With PET-OMat-S (machine-learned potential), we obtain for vacancy-ordered double perovskite Br₆Cs₂Sn a formation energy of -1.41 eV/atom.
Calculations on the (112̄0) In₂PSb surface (space group P3m1, No. 156) (6.7 Å film) with r²SCAN yield a CBM depth below vacuum of 4.29 eV.
Calculations on LaOBiS2 (space group P4/nmm) with MACE-MPA-0+D3(BJ) (machine-learned potential) yield a formation energy of -1.95 eV/atom.
Calculations on the (100) surface of AgCuAs2S2 (space group Pmn21) (5.7 Å film) with GGA-PBEsol yield a calculated minimum direct energy gap of 1.057 eV.
Calculations on Ag_Sn (q = 0) in Ag₆SnZn (space group Pmm2, No. 25) (32-atom cell) with SCAN yield an average DOS within approximately ±0.4 eV of the Fermi level of 0.280 states/eV per atom.
Calculations on V_H (q = 0) in Cu₂H₂Th (space group P6/mmm, No. 191) (30-atom cell, from the pure elements) with SevenNet-l3i5 (machine-learned potential) yield an energy of formation of 0.43 eV.
Calculations on a freestanding sheet of Cl₂IP₃Zn₆ with HSE06@PBE (remark: doubtful) yield a CBM depth below vacuum of 3.11 eV.
Calculations on the (010) surface of HfZrO4 (space group Pc) (15.9 Å film) with RPBE (remark: doubtful: it includes the strain energy of another functional's geometry) yield a surface energy σ of 0.88 J/m2.
Calculations on V_W (q = 0) in As₂TiW (space group Imm2, No. 44) (under +1% of biaxial strain in the (010) plane ({100} on the underlying tetragonal axes), 36-atom cell, from the pure elements) with r²SCAN+rVV10 (remark: doubtful: it includes the strain energy of another functional's geometry) yield an energy of formation of 1.31 eV.
With GGA-PBEsol, we obtain for a (010) film of Fe2Co (about 8 Å thick ({110} on the underlying cubic axes), with Cu for the outermost Fe) an average DOS within approximately ±0.2 eV of the Fermi level of 0.816 states/eV per atom, a near-EF spin polarization of -58.02 % and a largest on-site spin moment of 2.457 μB.
With PET-OMat-S (machine-learned potential), we obtain for Cd₂MgS₃TeZn (space group P1, No. 1) a bulk modulus K of 50 GPa.
Calculations on the (110) N₃NbTi₂ surface (space group I4/mmm, No. 139) (8.6 Å film) with GGA-PBEsol yield a work function φ of 2.99 eV.
With GGA-PBEsol, we obtain for the (010) AlAs₂B₃P₂ surface (space group Cm, No. 8) (3.4 Å film) a CBM depth below vacuum of 4.19 eV.
Calculations on GeSi₄Sn₃ (space group Pm, No. 6) with GFN1-xTB (tight binding) yield a Voigt–Reuss–Hill shear modulus of 21.29 GPa, an E_Hill of 57.75 GPa, a frequency of the highest optical mode at Γ in the computed cell of 491.5 cm^-1 and a mixing energy relative to SiGe and SiSn in the Pm structure of -73.18 meV atom⁻¹.
Calculations on Bi₄S₃Se₃ (space group P2/m, No. 10) with r²SCAN+D4 yield a hole effective mass mh* harmonically averaged over directions of 0.476 m_e and a mixing energy relative to Bi₂Se₃ and Bi₂S₃ in the R3̄m structure of 6.350 meV atom⁻¹.
With PW91, we obtain for the (100) Si₆Ti₂W surface (space group C2/m, No. 12) (8.1 Å film) a work function φ of 4.22 eV.
Calculations on Ag₂CS₃ (space group Cmc2₁, No. 36) with GGA-PBE yield a Debye temperature from elastic wave velocities of 174.4 K.
Calculations on TaTiO4 (space group Cmmm) with GGA-PBE yield a volume of 11.4 Å3/atom.
With GGA-PBE, we obtain for a neutral Ge vacancy in ilmenite-type ZnGeO3 (space group R-3) (40-atom cell) an average nearest-neighbor outward relaxation at the defect site of 0.249 Å and a maximum change in position of a host atom of 0.466 Å.
With MS2, we obtain for Al₉AuPd₅ (space group C2/m, No. 12) (close pair) an average DOS within approximately ±0.4 eV of the Fermi level of 0.222 states/eV per atom.
Calculations on W_Ti in B2 RuTi (12.5% W) with r²SCAN yield a unit-cell edge length a of 3.072 Å, a ⟨dNN⟩ (dopant site, 8-fold coordination) of 2.667 Å and an atomic volume change ΔΩ/Ω0 of 0.186 %.
With AM05, we obtain for V_Li (q = 0) in AsLiN₄NaP (space group I4̄, No. 82) (32-atom cell, from the pure elements) (remark: doubtful: it includes the strain energy of another functional's geometry) an energy of formation of 4.01 eV.
Calculations on the (111) cubic Ag₂O surface (space group Pn3̄m, No. 224) (8.1 Å film) with GGA-PBEsol yield a calculated band gap of 0.56 eV. When bulk Ag2O (Pn-3m) is measured, the band gap is 1.2 eV.
With GGA-PBEsol, we obtain for HfTiGe2Si2 (space group F222) an average DOS within approximately ±0.4 eV of the Fermi level of 0.350 states/eV per atom.
With r²SCAN, we obtain for the (010) GeO₄Sn surface (space group Cmmm, No. 65) (13.1 Å film) an ionization potential (IP) of 7.78 eV.
With PET-MAD-S 1.6 (machine-learned potential), we obtain for a neutral Au vacancy in CuAuSn (space group I4/mmm) (30-atom cell, from the pure elements) an energy of formation of 0.81 eV.
Calculations on the (010) CdO₃Zn₂ surface (space group Imm2, No. 44) (15.0 Å film) with GGA-PBEsol yield a surface energy σ of 0.97 J/m2.
Calculations on Hg substituting for Li (2-fold site) in Li3As (space group P6/mmm) (1 in 24) with r²SCAN (remark: doubtful: it includes the strain energy of another functional's geometry) yield a ΔE_sub of 1.40 eV.
With GGA-PBEsol, we obtain for the (112̄0) ferroelectric LiO₃Ta surface (5.1 Å film) a CBM depth below vacuum of 2.45 eV.
Calculations on C_N in rock-salt AlN (12.5% C) with WC (remark: doubtful) yield a total spin moment per cell of 0.157 μB and a largest on-site spin moment of 0.058 μB.
Calculations on C substituting for N (next to 3 La, 1 N and 3 Ti) in La2TiMoN4 (space group P-6m2) (1 in 16) with AM05 yield an average DOS within approximately ±0.4 eV of the Fermi level of 0.226 states/eV per atom.
With GGA-PBEsol, we obtain for SiGeO4 (space group I41md) an average ε∞ of 3.873, a long-wavelength index of refraction (isotropic average) of 1.968 and an optical birefringence (extraordinary minus ordinary) of 0.069.